Computed values

## In(101) on MgO(001) (rock salt structure)
r²SCAN+rVV10 with HSE06 band edges results
n-type Schottky barrier height: 3.39 eV

## BeTe (111)B with a HfTe₂ (0001) overlayer, fit 2
r²SCAN+rVV10 with HSE06 band edges results
remark: this method failed a lab check: a barrier's change between two metals on one substrate
n-type Schottky barrier height: 2.42 eV
p-type Schottky barrier height: -0.0320 eV

## SiC (110) (F4̄3m) with an Ag (111) overlayer
r²SCAN+rVV10 with HSE06 band edges results
remark: this method failed a lab check: a barrier's change between two metals on one substrate
n-type Schottky barrier height: 0.663 eV
p-type Schottky barrier height: 1.56 eV
experiment: Ag on SiC: Schottky barrier for electrons 1.45 eV (single crystal, n-type, 6H and 15R polytypes, cleaved and etched surfaces, photoresponse and capacitance-voltage); Ag on SiC (6H): Schottky barrier for holes 1.15 eV (p-type, photoresponse)

## Cr (110) deposited on LiNbO₃ (112̄0)
r²SCAN+rVV10 with HSE06 band edges results
n-type Schottky barrier height: 0.817 eV